Calculated properties

Q: What does a thermal average over PBEsol's bands (fitted to HSE06's) give for CdI2-type SiS2 (P-3m1) (carriers: electrons)?
A: The conduction-band conductivity mass m*σ based on HSE06 band energies is 0.372 m0.

Q: What does DFT (r2SCAN) give for PtCo8 (I4/mmm)?
A: The atomic volume is 11.4 Å^3/atom.

Q: What does DFT (r2SCAN) give for metaboric acid (P1)?
A: The crystal density is 2.61 g/cc, the signed distance to the hull of all other phases (positive above) is 52 meV atom⁻¹ and the atomisation energy per atom is 5.51 eV atom⁻¹.
When HBO2 (cubic, P-43n) is measured, the density is 2.486 g/cm³ (298 K).

Q: What does r2SCAN+rVV10 give for TaHg2BiO3F3 (Pc)?
A: The compression modulus is 70 GPa.

Q: What does DFT (r2SCAN) give for α-alumina(0001) surface (R-3c)?
A: The surface energy σ is 1.88 J m-2.
Measurements on Al2O3 (R-3c) find a mean surface energy of 1 J/m² (from equilibrium with liquid nickel, sessile drop).

Task: estimate the DFT (PBEsol) result for H-phase AlTi2N.
Answer: ρel-ph (T = 300 K, lowest-resistivity direction) 16.29 μΩ cm, electrical resistivity anisotropy ratio (max/min) 1.36, electron-phonon resistivity at 77 K in the Ziman approximation 0.98 μΩ cm, temperature coefficient of the phonon-limited resistivity at 300 K 0.456 % per K, electron momentum relaxation time at 300 K (Drude model) 19.3 fs and PBEsol plasma energy 3.77 eV

Task: estimate the DFT (r2SCAN) result for calcium metatantalate(10-11) surface (P-31m).
Answer: surface energy σ 0.80 J m-2

Q: What does DFT (r2SCAN) give for SrNb3O8 (Amm2)?
A: The net magnetization is 0.00 μB per atom.

Q: What does DFT (r2SCAN) give for ScTi3C4 (Pm-3m)?
A: The ΔHf is -0.77 eV atom⁻¹.

Q: What does DFT (r2SCAN) give for BeSi4O9 (Cccm) (temperature: 300)?
A: The lattice contribution to the c-axis thermal conductivity at 300 K from Boltzmann transport theory at the r2SCAN level is 8.01 W/m·K.

Task: estimate the r2SCAN+rVV10 result for InK2RbAs2 (Ibam) (temperature: 300).
Answer: lattice contribution to the c-axis thermal conductivity at 300 K from Boltzmann transport theory at the r2SCAN level 0.70 W/m·K

Q: What does DFT (r2SCAN) give for the (001) surface of ruarsite (RuAsS) (P21/c)?
A: The surface energy σ is 1.25 J m-2.

Task: estimate the r2SCAN+rVV10 result for Ba4P6N12S (I-43m).
Answer: net magnetization 0.00 μB per atom

Q: What does DFT (r2SCAN) give for Gd3InO6 (R-3)?
A: The modulus of rigidity (G) is 55 GPa and the Young's modulus is 147 GPa.

Q: What does hybrid DFT (HSE06) give for HfTeSe2 (P2_1/m)?
A: The theoretical band-gap energy is 0.00 eV.

Q: What does HSE06, with r2SCAN's spin-orbit correction give for BiAl2In3Sb4 (R3m) (wavelength: 980, thickness: 1000, diameter: 20, bias: 1, gap: HSE06, bands: hse06)?
A: The theoretical absorber energy bandgap (Eg) in the photodiode is 0.49 eV.

Q: What does r2SCAN+rVV10 give for RhPd2NiNaCs2Te6 (C2/m)?
A: The compression modulus is 34 GPa.

Task: estimate the Boltzmann equation in PET-MAD, on a structure that the potential relaxed and DFT didn't result for silver indium telluride (P-4m2) (temperature: 300).
Answer: average phonon broadening relative to mode frequency at 300 K from the BTE with a machine-learning force field 5.06 %, off-diagonal share of the lattice thermal conductivity at 300 K in an MLIP-based BTE calculation 3.16 %, four-phonon scattering fraction for heat-carrying phonons at 300 K (BTE, MLIP) 28.7 % and phonon mean free path at 50% cumulative lattice thermal conductivity at 300 K (BTE, machine-learning potential) 47.8 nm

Task: estimate the r2SCAN+rVV10, from the optical spectrum result for AlCuOTe (P4/nmm).
Answer: intraband plasma frequency 4.88 eV

Q: What does r2SCAN+rVV10 give for HgMg2Te3 (I-4m2)?
A: The modulus of rigidity (G) is 13 GPa and the Young's modulus is 35 GPa.

Task: estimate the r2SCAN+rVV10 result for MoW3Hg2Se6S2 (P-3m1).
Answer: ΔHf -0.60 eV atom⁻¹

Q: What does DFT (r2SCAN) give for RbAuZn2 (R3m)?
A: The ΔHf is -0.24 eV atom⁻¹.

Task: estimate the DFT (r2SCAN) result for W2BaCs2O8 (C2/c).
Answer: ΔHf -2.61 eV atom⁻¹

Task: estimate the DFT (r2SCAN) result for SbBO3 (R-3c).
Answer: compression modulus 136 GPa